orthorhombic cadmium diphosphide, Al incorporated on the Cd sublattice (AlCd), 1 in 8 / r²SCAN / substitution energy 0.50 eV